compound, symmetry, case, theory, WF [eV]
monoclinic V9W, No. 11, "(0 1 0) surface, t_film = 8.4 Å", DFT (r2SCAN), 4.9